{"compound": "cubic titanium(III) nitride (TiN)", "space_group": "Fm-3m", "system": "adsorbed N* on the (100) facet, unreconstructed, with the step along [010], on the vicinal (501) surface with terraces 10.5 Å wide, one N per 8.4 Å of step, with N at the step, bonded to 1 N of the terrace, 1 Ti of the terrace and 1 Ti of the step's edge", "method": "DFT (PBEsol)", "vertical distance above the unrelaxed step edge [Å]": 1.23, "lateral offset from the unrelaxed step edge toward the lower terrace [Å]": -1.76, "d_min(N-N) [Å]": 1.40}
{"compound": "Ru", "space_group": "P63/mmc", "system": "adsorbed atomic B on the (0001) surface, unreconstructed, with the B step (close-packed, with a triangular microfacet), on the vicinal (01-19) surface with terraces 10.5 Å wide on average, between A and B steps in turn, one B per 8.1 Å of step, with B at the step, in an hcp hollow, bonded to 1 Ru of the step's edge and 2 Ru of the terrace", "method": "DFT (PBEsol)", "vertical distance above the unrelaxed step edge [Å]": 1.14, "lateral offset from the unrelaxed step edge toward the lower terrace [Å]": -1.55, "nearest B–Ru separation [Å]": 2.00}